Computed values

Crystal	Symmetry	Case	Theory	Remark	Result
OsSb2	-	(100)-cut slab, thickness ~9 Å, Bi replacing the outermost Sb atoms	DFT-LDA	-	N(E) within ~0.2 eV of E_F 0.721 states/eV per atom
TaWMo	Fmm2	(010) surface, 6.8 Å thick layer	DFT (PBEsol)	-	N(E) within ~0.2 eV of E_F 0.945 states/eV per atom
Rh	-	(11-20)-cut slab, with a thickness of about 8 Å	DFT (PBEsol)	-	N(E) within ~0.2 eV of E_F 1.631 states/eV per atom
FeNiB2	P21/m	(010) surface, 9.1 Å thick layer	vdW-DF-cx	doubtful	N(E) within ~0.2 eV of E_F 0.456 states/eV per atom
AuCuSb2	P-3m1	-	DFT (PBE)	-	N(E) within ~0.2 eV of E_F 0.438 states/eV per atom; mean Fermi speed 7.974 10⁵ m/s
CuAu-type NiPt	-	(101) surface, 4.3 Å thick layer	DFT (PBE)	-	N(E) within ~0.2 eV of E_F 1.794 states/eV per atom; spin polarization ratio near the Fermi energy -60.34 %; largest on-site spin moment 0.832 μ_B
ordered W0.4Mo0.6	C2/m	(100) surface, 6.5 Å thick layer	r2SCAN meta-GGA	-	N(E) within ~0.2 eV of E_F 0.981 states/eV per atom
Re2SiGe	P21	-	PBEsol+SOC	-	N(E) within ~0.2 eV of E_F 0.716 states/eV per atom
Cd2Al5	I4/mmm	(100) surface, 7.4 Å thick layer	PW91	doubtful	N(E) within ~0.2 eV of E_F 0.486 states/eV per atom
Ti2ZnSi	Pmmm	(110) surface, 9.0 Å thick layer	DFT (PBE)	-	N(E) within ~0.2 eV of E_F 1.063 states/eV per atom
In2AlAsSb2	P3m1	-	r2SCAN meta-GGA	-	N(E) within ~0.2 eV of E_F 0.022 states/eV per atom
CaF2-type CoSi2	-	(110) surface, 5.6 Å thick layer	DFT-LDA	-	N(E) within ~0.2 eV of E_F 0.486 states/eV per atom
CuSnO2	P4mm	-	rev-vdW-DF2	doubtful	N(E) within ~0.2 eV of E_F 0.410 states/eV per atom; mean Fermi speed 3.445 10⁵ m/s
NbRu2Al	P4/mmm	(110) surface, 4.3 Å thick layer	DFT (PBEsol)	-	N(E) within ~0.2 eV of E_F 0.901 states/eV per atom
Cu2Sb-type MnAlGe	P4/nmm	(001) surface, 5.8 Å thick layer	PW91	doubtful	N(E) within ~0.2 eV of E_F 0.418 states/eV per atom; spin polarization ratio near the Fermi energy 25.06 %
CuInSSe	P3m1	-	DFT (PBEsol)	-	N(E) within ~0.2 eV of E_F 0.175 states/eV per atom; mean Fermi speed 2.670 10⁵ m/s; arithmetic mean of the Voigt and Reuss shear moduli 17.03 GPa; aggregate Young's modulus Y (VRH) 46.76 GPa; stiffness matrix element C11 82.44 GPa; stiffness matrix element C12 53.84 GPa
PdNiSi2	P21	(100) surface, 13.6 Å thick layer	DFT (PBEsol)	-	N(E) within ~0.2 eV of E_F 0.362 states/eV per atom
MoAlB MAB phase	Cmcm	(001) surface, 4.6 Å film	DFT (PBEsol)	-	N(E) within ~0.2 eV of E_F 0.666 states/eV per atom
In2GaS4	P3m1	-	DFT-LDA	-	N(E) within ~0.2 eV of E_F 0.437 states/eV per atom
Hf2Ag	I4/mmm	(001) surface, 5.9 Å thick layer	DFT (PBE)	-	N(E) within ~0.2 eV of E_F 2.083 states/eV per atom
TiNiGe2	Pmn21	(100) surface, 3.9 Å thick layer	DFT (PBEsol)	-	N(E) within ~0.2 eV of E_F 0.622 states/eV per atom
MnOF	Pnma	two-dimensional crystal, 1L nanosheet	r²SCAN+rVV10	-	N(E) within ~0.2 eV of E_F 0.166 states/eV per atom; spin polarization ratio near the Fermi energy 100 %; largest on-site spin moment 3.794 μ_B
MgPdO2	R-3m	(10-10) surface, 4.4 Å thick layer	DFT (PBEsol)	-	N(E) within ~0.2 eV of E_F 0.700 states/eV per atom
ordered NiGe0.5Si0.5	Pmm2	(110) surface, 6.8 Å thick layer	DFT (PBEsol)	-	N(E) within ~0.2 eV of E_F 0.350 states/eV per atom